Computed values

Within PBE0-D3(BJ)/SMD//B3LYP-D4, Si-H bond oxidation of an edge SiH-H on an H-terminated ten-silicon cage cluster representing Si(100), by aqueous H$_2$O$_2$ with NH$_3$ (microsolvated by 3 additional waters, 1 M etchant with its components preassociated, oxidation via a stepwise route) (remark: this method missed its lab check) is found to have a G(reactant complex) − G(separated reactants) at 25 °C of 28.6 kJ mol⁻¹, a relative Gibbs energy of TS1 (Si-O formation, 25 °C, separated reactants taken as zero) of 63.2 kJ mol⁻¹, a Gibbs free energy of the intermediate (adduct) relative to the separated reactants at 25 °C of 50.4 kJ mol⁻¹, a Gibbs free energy change from the separate reactants to transition state 2 (O–H bond formation, Si–H and O–O bond rupture, H transfer) at 25 °C of 91.9 kJ mol⁻¹ and a G$_{rel}$ of the product complex (25 °C, reference: infinitely separated reactants) of -391.4 kJ mol⁻¹. Within RPBE on rescaled r²SCAN geometries, a free-standing 2.85 nm thick (001) film of TaP (I41md) (20 atomic layers, unlike faces with the top one Ta-terminated, 300 K, current along the more conductive in-plane <100> axis) (remark: not checked against measurements; functionals differ widely on its moments) is found to have a ballistic-limit G/W of 9.29 G₀/nm, a ballistic conductance per unit cross-sectional area of 0.251 ×10¹⁵ S/m², a ballistic conductance per unit area relative to bulk of 4.98, a (σ/τ)/(σ/τ)_bulk at equal constant τ of 3.82 and a G↑/(G↑ + G↓) in the ballistic limit (↑ = majority spin) of 52 %. Ni-site Zn in Al$_3$Ni$_2$ (P$\bar{3}$m1) (chemical-potential range limited by precipitation of the pure elements or by vacancies forming spontaneously, without other compounds as competing phases) was studied in PBEsol on r²SCAN geometries (remark: not checked against measurements), where its heat of solution of bulk zinc at the Ni-rich limit equals 1.39 eV and its heat of solution of bulk zinc at the Al-rich limit equals -0.16 eV. The recoil ejection of Al(NH2) from the surface of AlN(0001) with every top Al capped, three quarters by NH$_2$ and one quarter by NH$_3$ (T = 0 K, supercell area 1.00 nm², one trajectory following a 13.92 eV outward normal recoil of the whole Al(NH$_2$) species, with its Al atom 2.42 Å deeper than the topmost atom and 3 Al–N bonds to the surface) was studied in r²SCAN molecular dynamics (remark: may be off, as the trajectory didn't conserve energy well), where its ΔPE at 104.88 fs equals 11.54 eV, its ΔPE at 158.88 fs equals 11.00 eV, its ΔPE at 205.38 fs equals 11.19 eV, its ΔPE at 238.38 fs equals 11.16 eV, its ΔPE at 278.69 fs equals 10.52 eV and its ΔPE at 327.78 fs equals 11.48 eV. Within RPBE ΔSCF on r²SCAN+rVV10 geometries, a C atom (in C4H10N; bonded to 3 H and C; C-C 1.51 Å) of reacted Hf(NEt2)4 (split into C12H30HfN3 (on O) and C4H10N (on Mo)) on Mo(110), with half a layer of O in threefold hollows (2×1) (coverage 0.55 per nm²) (remark: its lab check passed, but had no case like this; other products may be lower) is found to have a BE(C 1s) relative to the Fermi edge with single-line experimental calibration of 284.49 eV. the reaction Ni(CH2CHCH2)(Cp)* → Ni(CH2CHCH)(Cp)* + H* on Si-terminated NiSi2(111) precovered with 15.6 Ni per nm² (surface cell area 1.15 nm²) was studied in optB88-vdW//rev-vdW-DF2 (remark: the same calculation in rev-vdW-DF2 missed its lab check on clean surfaces' barriers; it binds differently on the clean surface), where its change in transition-state energy from the clean surface, with both energies relative to the gas equals -0.67 eV. Within r²SCAN on r²SCAN+rVV10 geometries, intact adsorbed hexafluoroacetylacetone (enol) on bare anatase TiO2(101) (coverage 0.86 per nm²) (remark: at best metastable, as a reacted form is lower) is found to have a vacuum level with the adsorbate relative to that of the adsorbate-free surface of 0.06 eV. Within r2SCAN meta-GGA, h-BN-like ZnS with 25% Mg substitution on the cation sublattice, layers constrained to be planar (fully relaxed Zn$_{36}$Mg$_{12}$S$_{48}$ supercell, one special quasi-random structure) (remark: not checked against measurements) is found to have a total energy relative to the wurtzite structure of 281.7 meV per formula unit. Within r²SCAN on r²SCAN+rVV10 geometries, a surface Ta atom (bonded to 10 Ta, and to 2 C and 2 O of the adsorbate; level with the adsorbate-free surface's top heavy atom) beside reacted W(CO)6 (split into C5O5W (on Ta) and CO (on Ta)) on uncovered (110) face of tantalum (0.81 nm⁻² coverage) (remark: other products may be lower) is found to have a ground-state Bader charge of Ta of 0.70 e and a net Bader charge of the core-ionized tantalum atom, core-hole charge included of 0.00 e. Within r²SCAN on HSE06 geometries, Zn at an interstitial site in zincblende GeSi (an ordered alloy, charge +1, spin 1/2, about Td symmetry, nucleus: Si with 4 Ge at 2.40 Å, 7.22 Å from the atom with the most spin, mean of 4 alike) (remark: the isotropic part lacks core polarization) is found to have an isotropic part of the ²⁹Si hyperfine tensor of -4.98 MHz and an axial spin-dipolar term b of the ²⁹Si A-tensor (A∥ = a$_{iso}$ + 2b) of 0.00 MHz. O interstitial defect in the vicinity of the orthorhombic Hf$_{0.5}$Zr$_{0.5}$O$_2$(100)/a-Al$_2$O$_3$ interface (4.1 Å from interface 1 in a-Al$_2$O$_3$, bonded to 3 Al for q = 0 and to 3 Al for q = -2) was studied in HSE06 hybrid DFT (remark: one site in one model; the defect moves or rebonds away from this site; this method missed its lab check), where its ε(0/-2) above the valence band of orthorhombic-phase Hf$_{0.5}$Zr$_{0.5}$O$_2$ equals 2.25 eV, its (0/-2) charge transition level relative to the o-Hf$_{0.5}$Zr$_{0.5}$O$_2$ CBM, measured downward equals 3.31 eV, its 0/-2 trap level above the valence band edge of amorphous Al$_2$O$_3$ equals 1.77 eV and its (0/-2) charge transition level below the CBM of amorphous Al$_2$O$_3$ equals 3.66 eV. Within r²SCAN+rVV10, a vacuum-separated HfO$_2$ (001) slab containing 6 cation layers and constructed from the monoclinic structure (space group P21/c) (2×1 cell, bare faces, 2 scandium in place of hafnium and 1 oxygen vacancy per 53 Å² cell, dopants in the middle layers) (remark: not checked against measurements; the k-mesh can miss a band edge) is found to have an ionization energy of the surface with the higher vacuum level of 7.41 eV, an ionization energy of the surface with the lower vacuum level of 6.93 eV, an electron affinity of the surface with the higher vacuum level of 3.84 eV, a χ (surface with lower E$_{vac}$) of 3.36 eV and a calculated energy band gap (counting any surface states) of 3.6 eV. Within HSE06 hybrid DFT, the complex formed by O-site C and an O vacancy in sapphire (aluminum oxide) (net magnetization 0 μB (q = +2), 1 μB (q = +1), metastable geometry for q = +1) (remark: it has rearranged away from the named sites; a lower electronic state was found; such values missed their lab check) is found to have an E(q = +2, R$_{eq}$ of q = +1) − E(q = +2, R$_{eq}$ of q = +2) of 2.09 eV, a mean number of phonons emitted (Huang–Rhys factor) on relaxing in charge state +2 from the charge +1 geometry of 35, an effective phonon energy at charge +2, +2/+1 configuration coordinate of 54 meV, an E(q = +1, R$_{eq}$ of q = +2) − E(q = +1, R$_{eq}$ of q = +1) of 3.11 eV, a mean number of phonons emitted (Huang–Rhys factor) on relaxing in charge state +1 from the charge +2 geometry of 58 and an effective phonon energy at charge +1, +2/+1 configuration coordinate of 50 meV. silicon carbide (SiC) (P6$_3$mc) (wurtzite-type, sheared along [$\bar{1}$2$\bar{1}$0] on (10$\bar{1}$0) with the remaining stresses relaxed to zero) was studied in DFT (PBEsol), where its true shear stress at a shear strain of 21% equals 32.2 GPa, its true shear stress at a shear strain of 24.5% equals 33.8 GPa, its true shear stress at a shear strain of 26.2% equals 33.9 GPa, its true shear stress at a shear strain of 28% equals 33.8 GPa and its true shear stress at a shear strain of 31.5% equals 32.7 GPa. Si-site Al in trimolybdenum silicide (Mo$_3$Si) (Pm$\bar{3}$n) (chemical-potential range limited by precipitation of the pure elements or by vacancies forming spontaneously, without other compounds as competing phases) was studied in RPBE on r²SCAN geometries (remark: not checked against measurements), where its heat of solution of bulk aluminum at the Mo-rich limit equals -0.99 eV and its heat of solution of bulk aluminum at the Si-rich limit equals 0.24 eV. the gas-phase abstraction Al(C2H5)3 + H → Al(CH3CH)(C2H5)2 + H2 was studied in transition-state theory with Eckart tunneling on CCSD(T)//ωB97X-D3(BJ) (remark: this method's rates of abstraction were about tenfold off measurements), where its log10 of the high-pressure-limit rate constant (cm³ molecule⁻¹ s⁻¹) at 100 °C equals -12.7, its log10 of the high-pressure-limit rate constant (cm³ molecule⁻¹ s⁻¹) at 200 °C equals -12.2, its log10 of the high-pressure-limit rate constant (cm³ molecule⁻¹ s⁻¹) at 300 °C equals -11.8 and its log10 of the high-pressure-limit rate constant (cm³ molecule⁻¹ s⁻¹) at 400 °C equals -11.5.